Simulation summary

crystal & space group & theory & remark & energy relative to the Pnc2 phase [meV/atom] \\
\hline
AlTaO4 & P2/c & GGA-PBE & doubtful: it includes the strain energy of another functional's geometry & -27.52 \\